{"compound": "Co2O4Si", "space_group": "Fd-3m", "system": "+3% biaxial strain parallel to (001)", "experiment": "unstrained Co2O4Si (Pnma): ordered moment 3.87 μB (single crystal, for Co, 2.5 K, Co1 (4a) site, neutron diffraction)", "method": "DFT-LDA", "spin polarisation near the Fermi level [%]": -99.68, "largest spin moment on one atom [μB]": 2.602}
{"compound": "Rb2CrF6", "space_group": "Fm-3m", "system": "+1% biaxial strain in the (001) plane", "method": "GGA-PBE", "spin polarisation near the Fermi level [%]": 100, "largest spin moment on one atom [μB]": 1.877, "energy relative to the unstrained cell [meV/atom]": 0.400, "mean in-plane stress, positive in tension [GPa]": 0.316}
{"compound": "CoMoO6Sr2", "space_group": "Fm-3m", "method": "GGA-PBEsol", "remark": "doubtful", "spin polarisation near the Fermi level [%]": -84.74}
{"compound": "O6Pb2RuTi", "space_group": "Pmm2", "system": "in the Ba2TiRuO6 lattice", "method": "GGA-PBE", "remark": "doubtful", "spin polarisation near the Fermi level [%]": 21.48, "largest spin moment on one atom [μB]": 0.471}